{"formula": "SiN adsorbed on Al/Ni-terminated NiAl(110)", "xc": "rev-vdW-DF2", "remark": "this method missed its lab check", "formation energy w.r.t. NH3(g) + SiH4(g) + H2(g) [eV]": 0.05}
{"formula": "Ti(N(CH3)2)3(NH2)Cp adsorbed on N/Ti-terminated TiN(100)", "xc": "optB88-vdW//rev-vdW-DF2", "remark": "the same calculation in rev-vdW-DF2 missed its lab check; some starts fell apart, so it may be short-lived", "formation energy (reference phases: Ti(s), CH4(g), NH3(g), H2(g)) [eV]": 7.07}
{"formula": "O_i in amorphous InGaZnO4 generated with a cooling rate of 270 K/ps", "case": "at a site where it rests at charge 0 as a peroxide ion, with O bonded to Ga at 2.10 Å, In at 2.19 Å, Ga at 2.28 Å, and O bonded to In at 2.22 Å, In at 2.24 Å, Fermi level at the conduction band minimum, against ½O2", "xc": "HSE06 (relaxed in HSE06)", "remark": "a learned potential made the glass; not checked against measurements, and a related check on crystals missed; one site in one model", "formation energy at charge 0 [eV]": 0.99}
{"formula": "CN adsorbed on the Mo(110) surface precovered with 10.7 × 10^14 O atoms/cm²", "case": "1.12 nm² surface supercell", "xc": "rev-vdW-DF2", "remark": "this method missed its lab check on clean surfaces; the layer has a lower arrangement that the search missed", "formation energy w.r.t. CH4(g) + NH3(g) + H2(g) [eV]": 1.24, "adsorption energy penalty vs. the clean surface (positive = weaker binding) [eV]": 0.80}
{"formula": "adsorbed CH3C(O)2CHC(CH)O on Ru(10-11)", "xc": "rev-vdW-DF2", "remark": "this method missed its lab check", "formation energy w.r.t. CH4(g) + H2O(g) + H2(g) [eV]": 4.17}
{"formula": "PO on Si-terminated CoSi2(111)", "xc": "optB88-vdW//rev-vdW-DF2", "remark": "the same calculation in rev-vdW-DF2 missed its lab check", "formation energy w.r.t. H2O(g) + PH3(g) + H2(g) [eV]": -1.25}
{"formula": "adsorbed CH2C(O)O on Rh(111)", "xc": "RPBE//rev-vdW-DF2", "remark": "the same calculation in rev-vdW-DF2 missed its lab check", "formation energy w.r.t. CH4(g) + H2O(g) + H2(g) [eV]": 3.68}
{"formula": "H2O impurity (one molecule, intact or as two OH) in amorphous 5:1:6 In-Ga-Zn oxide", "case": "at a site beside a void where it rests at charge 0 as two hydroxyls, with O bonded to In at 2.16 Å, In at 2.23 Å, Zn at 2.42 Å, and O bonded to In at 2.17 Å, Zn at 2.19 Å, In at 2.25 Å, Fermi level at the conduction band minimum, against water vapour", "xc": "r2SCAN", "remark": "a learned potential made the glass; not checked against measurements, and a related check on crystals missed; without dispersion; one site in one model", "formation energy at charge 0 [eV]": -1.08}
{"formula": "interstitial O in amorphous In-Ga-Zn oxide (In:Ga:Zn = 1:4:1)", "case": "at a site where it rests at charge 0 as a peroxide ion, with O bonded to Ga at 1.84 Å, Zn at 2.04 Å, and O bonded to In at 2.22 Å, Ga at 2.28 Å, Fermi level at the conduction band minimum, against ½O2", "xc": "r2SCAN", "remark": "a learned potential made the glass; not checked against measurements, and a related check on crystals missed; one site in one model; includes a lasting rearrangement of the glass", "formation energy at charge 0 [eV]": 0.92, "formation energy at charge -2 [eV]": -1.88}
{"formula": "self-trapped holes (a peroxide at charge +2) in amorphous In-Ga-Zn oxide (In:Ga:Zn = 5:1:3)", "case": "on atoms within a few Å of an O site at the top of the valence band, originally bonded to Zn at 1.98 Å, Ga at 1.99 Å, Zn at 2.16 Å, In at 2.16 Å, Fermi level at the conduction band minimum, against the perfect film", "xc": "HSE06", "remark": "a learned potential made the glass; not checked against measurements, and a related check on crystals missed; one site in one model", "formation energy at charge +2 [eV]": 2.39}
{"formula": "surface-bound CH2N on silicon-terminated tetragonal MoSi2(112)", "xc": "RPBE//rev-vdW-DF2", "remark": "the same calculation in rev-vdW-DF2 missed its lab check", "formation energy w.r.t. CH4(g) + NH3(g) + H2(g) [eV]": 1.73}
{"formula": "MoO2(NH3)Cl2 adsorbed on Mo/N-terminated β-Mo2N(001)", "xc": "r²SCAN+rVV10//rev-vdW-DF2", "remark": "the same calculation in rev-vdW-DF2 missed its lab check", "formation energy w.r.t. Mo(s) + HCl(g) + NH3(g) + H2O(g) + H2(g) [eV]": -7.60}
{"formula": "interfacial Si vacancy (V_Si) at SiO2/Si(001), model 3", "case": "8.8 Å inside the Si as measured from interface 2, site with 4 bonds to Si, E_F = 0 (VBM of Si), relative to elemental Si", "xc": "HISS", "remark": "one site in one model; not checked against measurements", "formation energy of the defect with charge q = +2 [eV]": 4.25, "formation energy of the defect with charge q = +1 [eV]": 4.15, "formation energy of the defect with charge q = 0 [eV]": 4.46}
{"formula": "+2 charged peroxide defect (self-trapped holes) in amorphous indium gallium zinc oxide (In:Ga:Zn = 3:2:1)", "case": "on atoms within a few Å of an O site at the top of the valence band, originally bonded to Ga at 1.80 Å, Zn at 2.03 Å, In at 2.11 Å, Fermi level at the conduction band minimum, against the perfect film", "xc": "HSE06", "remark": "a learned potential made the glass; not checked against measurements, and a related check on crystals missed; one site in one model", "formation energy at charge +2 [eV]": 3.37}
{"formula": "diniobium nitride", "sg": "P-31m", "case": "neutral niobium vacancy (VNb), chemical-potential range limited by precipitation of the pure elements or by vacancies forming spontaneously, without other compounds as competing phases", "xc": "r2SCAN", "remark": "not checked against measurements", "energy of formation at Nb-rich chemical potentials [eV]": 2.93, "energy of formation at N-rich chemical potentials [eV]": 1.35}
{"formula": "SiH2F adsorbed on Si-terminated Mo3Si(110)", "xc": "r²SCAN+rVV10//rev-vdW-DF2", "remark": "the same calculation in rev-vdW-DF2 missed its lab check", "formation energy w.r.t. HF(g) + SiH4(g) + H2(g) [eV]": -2.33}
{"formula": "Al(CH3CH(CH2)CH3)(N(CH3)2) adsorbed on Al-terminated γ-TiAl(110)", "xc": "rev-vdW-DF2", "remark": "this method missed its lab check", "formation energy (reference phases: Al(s), CH4(g), NH3(g), H2(g)) [eV]": 2.21}
{"formula": "adsorbed IrF on Ir(211)", "xc": "r²SCAN+rVV10//rev-vdW-DF2", "remark": "the same calculation in rev-vdW-DF2 missed its lab check", "ΔE_f (vs. Ir(s), HF(g), H2(g)) [eV]": -0.35}
{"formula": "HCO adsorbed on Al/Sc-terminated Al3Sc(111)", "xc": "RPBE//rev-vdW-DF2", "remark": "the same calculation in rev-vdW-DF2 missed its lab check", "formation energy w.r.t. CH4(g) + H2O(g) + H2(g) [eV]": 1.71}
{"formula": "an O vacancy near the interface of SiO2 on Si0.5Ge0.5(001) strained to Si", "case": "0.7 Å into the amorphous SiO2 from interface 2, at a site bonded to 2 Si, Fermi level at the VBM of Si0.5Ge0.5, against O2 molecules", "xc": "HISS", "remark": "one site in one model; includes a wider rearrangement of the stack; the carrier is trapped on other atoms nearby; not checked against measurements", "formation energy of the defect with charge q = -1 [eV]": 8.63}
{"formula": "Ni(cyclo[CCHCHCHCH])(CH2CHCH2) adsorbed on Ni/Si-terminated NiSi(111)", "xc": "RPBE//rev-vdW-DF2", "remark": "the same calculation in rev-vdW-DF2 missed its lab check", "ΔE_f (vs. Ni(s), CH4(g), H2(g)) [eV]": 9.30}
{"formula": "CoO(acac) on Co(0001)", "case": "acac: acetylacetonate", "xc": "RPBE//rev-vdW-DF2", "remark": "the same calculation in rev-vdW-DF2 missed its lab check", "formation energy (reference phases: Co(s), CH4(g), H2O(g), H2(g)) [eV]": 6.75}
{"formula": "C interstitial at SiO2/4H-SiC interfaces on the two polar faces", "case": "6.1 Å into the 4H-SiC from interface 2, the C face, (000-1), of 4H-SiC against SiO2, bonded to 1 C + 2 Si at charge +2, bonded to 4 Si at charge -2, Fermi level at the VBM of 4H-SiC, against graphite", "xc": "HISS", "remark": "one site in one model; not checked against measurements", "formation energy of the defect with charge q = +1 [eV]": 4.71, "formation energy of the defect with charge q = 0 [eV]": 6.41}
{"formula": "Ta(CH3O)2(NH) adsorbate on an ε-TaN(10-11) slab with N termination", "xc": "r²SCAN+rVV10//rev-vdW-DF2", "remark": "the same calculation in rev-vdW-DF2 missed its lab check", "formation energy w.r.t. Ta(s) + CH4(g) + H2O(g) + NH3(g) + H2(g) [eV]": -3.35}